Task: estimate the r2SCAN+rVV10//rev-vdW-DF2 result for hydrogen adatom on Si-terminated TaSi$_{2}$(10$\bar{1}$2) bearing 13.8 preadsorbed hydrogen atoms per square nanometre (1.53 nm² cell) (remark: the same calculation in rev-vdW-DF2 missed its lab check on clean surfaces; the surface itself rearranges).
Answer: formation energy E$_{f}$ with respect to gaseous H$_{2}$ -0.15 eV and change in adsorption energy relative to the clean surface (positive = weaker binding) 0.31 eV

Q: What does rev-vdW-DF2 give for a HfSe$_{2}$ monolayer on a polar CuBiP$_{2}$Se$_{6}$ monolayer (√3×√3 on 1×1 cells, rotated by 30°, the polar layer strained to fit, the polar layer's dipole away from HfSe2, which lies on its side without the Cu) (remark: not checked against measurements)?
A: The valence band offset (VBO) of HfSe$_{2}$ measured upward from the polar layer's valence band edge is 0.306 eV, the valence band edge E$_{v}$ of HfSe$_{2}$ referenced to the vacuum level beneath the polar layer is -5.271 eV, the CBO (HfSe$_{2}$ CBM minus polar-layer CBM) is -0.443 eV and the conduction band edge E$_{c}$ of HfSe$_{2}$ with respect to the vacuum level beneath the polar layer is -4.748 eV.

Q: What does r2SCAN give for a N interstitial in monoclinic O$_{2}$Zr (net spin 1 μB at charge -2 and 0 μB at charge -3) (remark: one charge is never the lowest (negative U); the carrier changes its orbital on the way; the host also self-traps holes; such barriers missed their lab check, and real ones can be far lower)?
A: The Marcus barrier for valence-band hole capture by the -3 charge state is 0.07 eV.

Q: What does HSE06 give for the complex formed by W at the Hf position and C at the O position in monoclinic HfO$_{2}$ (charge -1, spin 1/2, on the O site with 4 Hf at a mean 2.20 Å, about C1 symmetry)?
A: The total carbon spin population is -0.06 electrons, the total hafnium spin population is 0.02 electrons, the total oxygen spin population is 0.21 electrons and the total tungsten spin population is 0.83 electrons.

Task: estimate the rev-vdW-DF2 result for the band of the O-H stretch of weakly hydrogen-bonded OH bonded to Si (the lower in wavenumber of 2 such; one mode per cell) at the reacting site before the step Hf-O-H* + AlMe3 → Hf-O-AlMe2* + CH4 (earlier: HfCl4 binds at O-H and loses Cl as HCl, then H2O replaces the grafted group's Cl with OH, releasing HCl (three times)) on α-cristobalite SiO$_{2}$(101) slab bearing 4.9 single silanols (≡Si-OH) per square nanometer of surface (1.6 nm² cell) (remark: such values missed their lab check in r2SCAN+rVV10).
Answer: harmonic frequency ω 3530 cm-1

Q: What does r2SCAN+rVV10 give for a bilayer of α-In2Se3-type In2S3 (fourfold side down) on α-In2Se3-type In2S3 (fourfold side up) midway between AcBbA BcCaB and AcBbA CaAbC stacking (under a vertical pressure of 4 GPa, sites lettered from the bottom, anions in capitals) (remark: not checked against measurements; a layer's own planes slip at some shifts, so it may keep its form only by symmetry)?
A: The energy (enthalpy) relative to AcBbA BcCaB stacking is 61.44 meV per unit cell and the vertical distance between the nearest atomic planes of adjacent layers is 2.716 Å.

Task: estimate the r2SCAN result for Al$_{2}$MgO$_{4}$ (space group Fd$\bar{3}$m) (spinel structure, in tension along [111], other stresses relaxed).
Answer: elastic strain energy per atom under a tensile strain of 15% 214.3 meV atom⁻¹, elastic strain energy per atom under a tensile strain of 17.5% 278.9 meV atom⁻¹, elastic strain energy per atom under a tensile strain of 20% 344.9 meV atom⁻¹, elastic strain energy per atom under a tensile strain of 22.5% 410.4 meV atom⁻¹ and elastic strain energy per atom under a tensile strain of 25% 475.6 meV atom⁻¹

Task: estimate the optB88-vdW//rev-vdW-DF2 result for the reaction HCHO* → CH$_{2}$* + O* on Ru(0001) precovered with 1.3 COD per nm² (1.59 nm² cell, cod: 1,5-cyclooctadiene) (remark: the same calculation in rev-vdW-DF2 missed its lab check on clean surfaces' barriers; any barrier to entering the layer is left out).
Answer: apparent activation barrier, referenced to the gas-phase reactant -0.50 eV

Task: estimate the r2SCAN+rVV10 result for Ta_6/ML-MoTe$_{2}$ (ML = monolayer) (lowest form found, unreacted with the surface) (remark: this method missed its lab check; rests on an intact structure that is metastable against reacting with the surface; the program warned about an electronic state).
Answer: E$_{b}$/n relative to isolated adatoms (positive = attractive) 3.03 eV, ΔE for detaching one adatom to infinite separation on the surface 4.15 eV and E$_{frag}$ (3 + 3 atoms, fragments adsorbed) 5.95 eV

Q: What does HSE06 on r2SCAN geometries give for an O atom (bonded to 2 Ga and 1 Zn; 2.71 Å from the defect) at an O vacancy holding one H (charge -1; as H on metal; the missing O was bonded to 2 Ga and 1 Zn; nearest metals Ga at 1.8 Å, Ga at 1.9 Å, Ga at 3.1 Å, Ga at 3.1 Å and Zn at 3.3 Å) in a-Ga-Zn-O (cation ratio Ga:Zn = 2:1) (remark: such values missed their lab check; a learned potential made the glass; metals trap two of the electrons)?
A: The electric quadrupole coupling constant C_Q of the O-17 nucleus is 6.24 MHz.

Q: What does PBEsol ΔSCF on r2SCAN+rVV10 geometries give for a surface Ga atom (bonded to 3 N, and to Ru of the adsorbate; 0.3 Å above the adsorbate-free surface's top heavy atom) beside intact adsorbed RuCp2 on clean GaN(10$\bar{1}$0) (coverage 1.01 per nm²) (remark: its lab check passed, but had no case like this; partly dissociated, with a bond stretched by over 18%; its calibration, in a metal, may not carry over)?
A: The Ga 2p3/2 binding energy (referenced to the vacuum level of the adsorbate-free surface, calibrated to one measured line) is 1121.25 eV.

Task: estimate the r2SCAN result for the 12 non-hydroxyl O atoms (those within 4 Å of the defect) at interstitial H (charge -1; as a hydroxyl; nearest metals Zn at 2.5 Å, Zn at 2.7 Å, In at 2.8 Å, Zn at 2.8 Å and In at 3.1 Å) in amorphous In-Zn oxide (In:Zn = 1:2) (remark: not checked against measurements; a learned potential made the glass; it may ionize in a larger cell; metals trap two of the electrons, and in HSE06 such forms are almost never as stable as charge +1; includes a lasting rearrangement of the glass; without the cell's charged background, about 0.2 eV higher per unit of positive charge).
Answer: average initial-state O 1s core-level binding energy shift relative to the same atoms in the defect-free structure -0.11 eV

Task: estimate the RPBE result for in-plane migration of the substitutional S plus Al-site vacancy pair along the Σ3 (111)[1$\bar{1}$0] symmetric tilt boundary of RuAl with the CsCl structure (remark: not checked against measurements; a path might leave an antisite behind; the defect's lowest form includes an antisite, and might come apart; not relaxed in its magnetic state; a lower path may exist).
Answer: lowest-direction migration energy relative to bulk -1.07 eV and migration barrier in the easiest direction minus the bulk's, plus the segregation energy -2.62 eV

Q: What does HSE06 ΔSCF on r2SCAN+rVV10 geometries give for a surface Al atom (bonded to 4 O, and to F of the adsorbate; 1.1 Å below the adsorbate-free surface's top heavy atom) beside reacted WF6 (split into F5W (on Al and O) and F (on Al)) on bare amorphous Al$_{2}$O$_{3}$ substrate (coverage 0.90 per nm²) (remark: its lab check passed, but had no case like this; one small patch, and a learned potential made the glass; other products may be lower)?
A: The aluminum 2p3/2 core-electron binding energy shift (ΔCEBE) from the same level in the substrate is 0.51 eV.

Q: What does RPBE//rev-vdW-DF2 give for Al(C$_{2}$H$_{5}$)$_{3}$/Al-terminated Al$_{3}$Ti(110) with an Br precoverage of 7.1 nm⁻² (1.4 nm² cell) (remark: the same calculation in rev-vdW-DF2 missed its lab check on clean surfaces; the surface itself rearranges; the layer has a lower arrangement that the search missed; the search may have missed a lower arrangement of the layer; may include a further rebuilding of the surface)?
A: The binding energy to the surface (negative if bound) is 0.38 eV.

Task: estimate the r2SCAN result for a (0001)-oriented SZn surface (space group P6$_{3}$mc) (wurtzite structure, 18.8 Å slab, relaxed in the 1×1 cell, cut between atomic planes 2.34 Å apart, with Zn outermost on one side and S on the other, on the side cut with Zn outermost, for the S atom 0.58 Å below the outermost atom) (remark: may depend on the slab's thickness).
Answer: outward relaxation relative to the bulk-terminated position 0.12 Å, lateral displacement relative to the bulk-terminated position 0.00 Å, partial charge from Bader analysis -0.94 e and shortest sulfur-zinc distance 2.273 Å

Task: estimate the optB86b-vdW on r2SCAN geometries result for vacancy-mediated In diffusion in N$_{3}$Nb$_{4}$ (space group I4/mmm) (on Nb's site, paired with a vacancy of Nb) (remark: not checked against measurements; the host rearranges differently round the pair and the lone vacancy).
Answer: impurity–vacancy binding energy (positive if attractive) 0.77 eV

Task: estimate the rev-vdW-DF2 result for the reaction Zr(CH3O)(MeCp)2(CH3)* → Zr(CH3O)(MeCp)2* + CH3* on Al-terminated D023-ZrAl3(110) (remark: this method puts whole depositions too far uphill).
Answer: reaction energy relative to isolated adsorbed species, without coadsorbate interactions -0.73 eV

Task: estimate the harmonic transition-state theory on optB88-vdW//rev-vdW-DF2 result for the surface reaction SiHI$_{2}$_ad → SiI$_{2}$_ad + H_ad on Si-terminated Mo$_{3}$Si(110) in the presence of 14.8 coadsorbed F per nm² (1.35 nm² cell) (remark: the same calculation in rev-vdW-DF2 missed its lab check on clean surfaces' barriers; the surface itself rearranges; the layer rearranges into a lower form than its reference; the layer has a lower arrangement that the search missed; the layer rearranges into a higher form than its reference, and a lower one may exist; may include a further rebuilding of the surface).
Answer: log10 of the reverse rate coefficient in s⁻¹ per surface site at 300 °C, for unit coverages of the reacting species 4.7

Task: estimate the harmonic transition-state theory on rev-vdW-DF2 result for the reaction Al(hfac)I* → AlI* + hfac* on Al/Cu-terminated θ-CuAl2(101) (hfac: hexafluoroacetylacetonate) (remark: this method missed its lab check on barriers; the surface itself rearranges).
Answer: log10(k$_{f}$/s⁻¹) at 200 °C -1.0, log10(k$_{f}$/s⁻¹) at 300 °C 1.5, log10(k$_{f}$/s⁻¹) at 400 °C 3.3 and log10 of the reverse rate coefficient in s⁻¹ per surface site at 300 °C, for unit coverages of the reacting species 7.9

Q: What does CCSD(T) with measured sublimation enthalpies give for the reaction Ir(CH2CHCH2)(CO)3(g) + 1/3 NH3(g) → Ir(s) + 3/2 C2H2(g) + 3 CO(g) + 3/2 H2(g) + 1/6 N2(g)?
A: The ΔH$_{rxn}$(298 K) is 4.30 eV.

Task: estimate the r2SCAN result for a Ga atom (bonded to 4 O at 1.83 to 1.89 Å) in amorphous Ga2O3 (defect-free, quenched sample 5) (remark: such values missed their lab check; a learned potential made the glass; the sign means little, as η is near 1).
Answer: C_Q(⁷¹Ga) 14.9 MHz and quadrupolar asymmetry parameter η$_{Q}$ 0.90

Task: estimate the ωB97X-D3(BJ) result for the gas-phase reaction RuClF(CO)3 + HF → RuF2(CO)3 + HCl.
Answer: ΔS of reaction at 1 bar and 298 K -2.6 J/(mol K) and zero-point energy correction to the reaction enthalpy -4.1 kJ/mol

Q: What does r2SCAN give for orthorhombic MgZnO$_{2}$ (Pmc2₁) doped with Si at 3.12% of the Zn sites, i.e. 6.6×10²⁰ Si per cm³ (ordered alloy, periodic array of neutral dopants, at the undoped r2SCAN lattice, no spin-orbit coupling) (remark: not checked against measurements)?
A: The rms electron–impurity matrix element times supercell volume at momentum transfer 0.56 Å⁻¹, 0.78 eV from the band edge is 110 eV Å³.

Q: What does TASK give for an In vacancy near the interface of Al2O3 on In0.5Ga0.5As(110) (7.0 Å into the In0.5Ga0.5As from interface 2, the lower (110) face of In0.5Ga0.5As against Al2O3, at a site bonded to 4 As) (remark: one site in one model; the same calculation in HSE06 missed its lab check)?
A: The energy of the -2/-3 transition level relative to the valence-band edge of In$_{0.5}$Ga$_{0.5}$As is 0.51 eV.

Task: estimate the r2SCAN result for an O atom (bonded to 1 In and 3 Zn; 2.89 Å from the defect) at interstitial H (charge -1; as H on metal; nearest metals Zn at 1.6 Å, In at 1.9 Å, Zn at 2.5 Å, Ga at 3.5 Å and Ga at 3.5 Å) in a-InGaZnO$_{4}$ (remark: such values missed their lab check; a learned potential made the glass; usually not the lowest form at this charge).
Answer: electric quadrupole coupling constant C_Q of the O-17 nucleus -2.25 MHz and quadrupolar asymmetry parameter η$_{Q}$ 0.85

Task: estimate the LC-ωPBE-D3(BJ)/SMD//B3LYP-D4 result for the aqueous cleavage of the Si-O bond of Si(OSiH3)F2-OSiH3 (a cluster model of SiO2) by F⁻ (6 further explicit waters, etchant at 1 mol/L, associative path) (remark: this method missed its lab check).
Answer: Gibbs free energy of the fourth transition state (H transfer) relative to the separated reactants at 25 °C 16.5 kJ/mol, free energy ΔG of the fourth reaction intermediate referenced to infinitely separated reactants (adduct, 25 °C) 21.9 kJ/mol, Gibbs free energy of the fifth transition state (Si–O bond cleavage) relative to the separated reactants at 25 °C 32.3 kJ/mol and ΔG$_{PC}$ relative to isolated reactants (T = 25 °C) -3.6 kJ/mol

Q: What does r2SCAN+rVV10 give for Sb on Se's site in Ge4Se3S (space group P-1) (an ordered alloy, on the 2i site with 3 Ge neighbours at a mean 2.57 Å)?
A: The unpaired electron number in the q = 0 state is 1, the unpaired electron number in the q = -1 state is 0.0 and the local magnetic moment on the Sb atom in charge state 0, within its PAW sphere is 0.15 Bohr magnetons.

Task: estimate the PBE0-D3(BJ) on r2SCAN+rVV10 geometries result for the reaction Si-O + H2 → Si-H + H-O of one molecule with one Si-O bond in Al$_{2}$SiO$_{5}$ (amorphous) (at one 1.61 Å bond picked for a low product, with the attacked Si bonded to 4 O, and the leaving O to 1 Si and 1 Al at an angle of 113° to the bond) (remark: a learned potential made the glass; the highest of 2 saddles).
Answer: calculated transition-state band gap at Γ 6.66 eV

Q: What does HISS give for Sc at the La position in A-type La$_{2}$O$_{3}$ (net spin 1 μB at charge +1 and 0 μB at charge 0)?
A: The configuration coordinate displacement ΔQ for the +1/0 transition is 3.49 amu^½ Å and the maximum displacement of any atom between the q = +1 and q = 0 geometries is 0.15 Å.

Task: estimate the B3LYP-D4/C-PCM with no outer waters result for [MoO$_{3}$(C$_{6}$H$_{5}$O$_{3}$)(H$_{2}$O)]- (solvent: water) (distorted octahedral, singlet, ligand bound by 1 carbonyl O and 1 phenolic O; ligand, in any protonation state: maltolate).
Answer: Mo–phenolic O bond length 2.125 Å, bond length from Mo to the ligand's carbonyl O 2.266 Å, minimum Mo–O(oxo) distance 1.739 Å, longest Mo=O$_{oxo}$ separation 1.748 Å and Mo–O$_{w}$ bond distance 2.520 Å

Task: estimate the transition-state theory on rev-vdW-DF2//r2SCAN+rVV10 result for the ligand transfer F* + Zn(CH3)2 → CH3* + ZnF(CH3), which hands CH3 to a top In atom (originally bonded to 3 O and 3 F) on fluorinated bixbyite In$_{2}$O$_{3}$(111) with 3.4 F/nm² (1.78 nm² cell) (remark: r2SCAN+rVV10 missed its lab check on barriers; a higher saddle may lie on the way; the barrier may be largely the molecule's release from another site; the products lie above the transition state).
Answer: log10 of the rate in s⁻¹ at which a free site reacts over the barrier with the gas at 1 Torr, 150 °C -5.2, log10 of the rate in s⁻¹ at which a free site reacts over the barrier with the gas at 1 Torr, 250 °C -4.0 and log10 of the rate in s⁻¹ at which a free site reacts over the barrier with the gas at 1 Torr, 350 °C -3.1